First-principles data

We ran r²SCAN+rVV10 on the etch step (*O)3HfF + HF(g) + H2O(g) → (*O)2HfF2···*OH + H2O(g) (HF adding across the Hf-O back bond, with H2O as the proton's relay; Hf in place of the reacting Si atom) on α-cristobalite SiO2(101) with 4.9 single silanols per nm² (1.63 nm² cell) and found that its highest occupied orbital energy of the initial slab on the absolute vacuum scale is -8.24 eV, its lowest unoccupied level of the slab relative to the vacuum level before reaction is -1.61 eV, its highest occupied orbital energy ε$_{HOMO}$ of the slab relative to E$_{vac}$ (post-step, any volatile product removed) is -8.35 eV and its vacuum-referenced energy of the slab's lowest unoccupied state after reaction and desorption of any volatile product is -1.89 eV. When an O atom (bonded to 1 Ga and 2 Zn; to 1 In, 1 Ga and 2 Zn without the defect; 2.75 Å from the defect) at an O vacancy (charge 0; the missing O was bonded to 2 In and 2 Zn; nearest metals In at 1.8 Å, In at 2.2 Å, Zn at 2.4 Å, Zn at 3.0 Å and Zn at 3.4 Å) in amorphous InGaZnO_x (In/Ga/Zn molar ratio 1/1/4) is calculated with r²SCAN (remark: not checked against measurements; a learned potential made the glass; it may ionize in a larger cell; with the core hole its sign may differ), the initial-state chemical shift of the O 1s binding energy from its mean in the defect-free film is -0.18 eV and the initial-state ΔBE(O 1s) vs. the same atom without the defect is -0.11 eV. When S on the Sc site at the coincidence interface between Al$_3$Sc(111) and Ta-terminated TaN(0001) in the WC structure (one solute per 0.87 nm² of interface, lattice-matched at 1:4 surface cells with a 0° twist, mismatch strain of -1.6% and -1.6% taken up by TaN) is calculated with r²SCAN (remark: this method missed its lab check; an idealized interface, with no sites tried inside the TaN; the host has moments that may be an artifact; the conductor would break within itself first), the solute-induced change in the work of separation per solute atom in the Rice-Wang model, solute on the Al$_3$Sc side after fracture (negative = embrittling) is -0.68 eV and the change in Griffith work of interfacial separation due to the solute, per unit area, solute on the Al$_3$Sc free surface after cleavage is -0.13 J m⁻². We ran r²SCAN+rVV10 on rescaled rev-vdW-DF2 geometries on P-substituted hexagonal MoSi$_2$(10$\bar{1}$1) (one Mo site, 1.7 Å below the Si-terminated surface) (off-site relaxation of P) (remark: the same calculation in rev-vdW-DF2 missed its lab check on pure metals; metastable, as the impurity lies lower away from the site) and found that its substitutional impurity formation energy (μ_P set by gaseous PH$_3$ minus 3/2 H$_2$, μ_Mo by bulk solid Mo) is 1.78 eV and its segregation energy relative to the equivalent site 4.6 Å below the surface (negative if this site is favored) is -2.78 eV.